Computed values

monoclinic GeN8Si5 (Pm, #6), -1.5% uniaxial deformation along [010] / GFN1-xTB (tight binding) / frequency of the lowest Γ-point optical mode (negative values denote imaginary frequencies) 125.1 cm⁻¹
orthorhombic Ir2Mo3Pt2W (Pmm2, #25) / PET-OMAD-S (machine-learned potential) / frequency of the lowest Γ-point optical mode (negative values denote imaginary frequencies) 100.8 cm⁻¹
hexagonal InPd4 (P-6m2, #187) / PET-OMat-S (machine-learned potential) / frequency of the lowest Γ-point optical mode (negative values denote imaginary frequencies) 27.42 cm⁻¹
rhombohedral C4Hf2MoNb (R3m, #160) / PET-OMat-S (machine-learned potential) / frequency of the lowest Γ-point optical mode (negative values denote imaginary frequencies) 99.37 cm⁻¹
tetragonal Pb3S2Te2Zn (P4/mmm, #123) / MACE-MPA-0 (machine-learned potential) / frequency of the lowest Γ-point optical mode (negative values denote imaginary frequencies) -88.02 cm⁻¹
AlB2-type yttrium diboride, (0001) plane strained biaxially by +2.4%, remaining dimensions unchanged / GGA-PBEsol / frequency of the lowest Γ-point optical mode (negative values denote imaginary frequencies) 339.2 cm⁻¹
Ga3AlAs4 (P3m1) / r²SCAN / frequency of the lowest Γ-point optical mode (negative values denote imaginary frequencies) 54.14 cm⁻¹
tetragonal As2Ga2InSb (I-4m2, #119) / PET-OMat-S (machine-learned potential) / frequency of the lowest Γ-point optical mode (negative values denote imaginary frequencies) 54.13 cm⁻¹
rhombohedral Mg2SSe (R3m, #160) / GGA-PBEsol / frequency of the lowest Γ-point optical mode (negative values denote imaginary frequencies) 65.27 cm⁻¹
tetragonal InLaRh2Sn (I4mm, #107) / MACE-MPA-0 (machine-learned potential) / frequency of the lowest Γ-point optical mode (negative values denote imaginary frequencies) 52.43 cm⁻¹
tetragonal barium copper sulfur fluoride (P4/nmm, #129) / GGA-PBEsol / frequency of the lowest Γ-point optical mode (negative values denote imaginary frequencies) 54.69 cm⁻¹ / average high-frequency dielectric constant 5.748 / directionally averaged long-wavelength refractive index 2.398
3R-MoS2 (R3m), at 2 GPa / GFN1-xTB (tight binding) (remark: doubtful: it relaxed to a cell whose proportions differ from the given one's by over 8%) / frequency of the lowest Γ-point optical mode (negative values denote imaginary frequencies) 244.9 cm⁻¹
orthorhombic GeSi2Sn (Pmm2, #25), +2% (001) biaxial strain / GGA-PBE / frequency of the lowest Γ-point optical mode (negative values denote imaginary frequencies) 82.39 cm⁻¹
LuGaPAs (Pmm2), +1.6% biaxial strain in the (010) plane, other dimensions held / PET-OMat-S (machine-learned potential) / frequency of the lowest Γ-point optical mode (negative values denote imaginary frequencies) 62.19 cm⁻¹
wurtzite aluminum nitride, +1% (0001) biaxial strain / r2SCAN+D4 / frequency of the lowest Γ-point optical mode (negative values denote imaginary frequencies) 253.3 cm⁻¹ / average high-frequency dielectric constant 4.210 [experimental value: unstrained AlN (P63mc): electronic permittivity 4.6]
orthorhombic Co3Mn (Cmmm, #65) / MEAM (force field) / frequency of the lowest Γ-point optical mode (negative values denote imaginary frequencies) 41.39 cm⁻¹
tin(II) bromide, 2D slab / PW91 / frequency of the lowest Γ-point optical mode (negative values denote imaginary frequencies) 47.68 cm⁻¹
cubic MoW3 (Fm-3m, #225) / GGA-PBE / frequency of the lowest Γ-point optical mode (negative values denote imaginary frequencies) 168.8 cm⁻¹
Hf3MoN4 (Cmmm) / PET-OMat-S (machine-learned potential) / frequency of the lowest Γ-point optical mode (negative values denote imaginary frequencies) -84.10 cm⁻¹
monoclinic HfI8Ti (P2, #3) / SevenNet-l3i5+D3(BJ) (machine-learned potential) / frequency of the lowest Γ-point optical mode (negative values denote imaginary frequencies) 26.23 cm⁻¹
orthorhombic GeO4Sn (Cmmm, #65), +3.6% shear deformation between [001] and [010] / rigid-ion Morse (force field) / frequency of the lowest Γ-point optical mode (negative values denote imaginary frequencies) 158.1 cm⁻¹
InAlAsBi (Pmm2) / PET-MAD-S 1.6 (machine-learned potential) / frequency of the lowest Γ-point optical mode (negative values denote imaginary frequencies) 51.93 cm⁻¹
ZnSnO2 (P4mm) / PBE+D3(BJ) / frequency of the lowest Γ-point optical mode (negative values denote imaginary frequencies) 144.5 cm⁻¹ / average high-frequency dielectric constant 6.177 / directionally averaged long-wavelength refractive index 2.485
tetragonal niobium phosphide (I41md, #109), -3% (001) biaxial strain / optB88-vdW / frequency of the lowest Γ-point optical mode (negative values denote imaginary frequencies) 177.4 cm⁻¹